Simulation summary

compound & space group & system & method & result \\
\hline
TaW$_2$SnSe$_3$S$_5$ & P3m1, No. 156 & +0.8% isotropic strain within the (0001) plane & PBE+D3(BJ) & E$_{strain}$ 1.468 meV atom⁻¹; mean in-plane normal stress in the tension-positive convention 1.482 GPa \\
ZrNbN$_2$ & Imma, No. 74 & - & PET-MAD-S 1.6 (machine-learned potential) & atomic volume 11.5 A^3/atom \\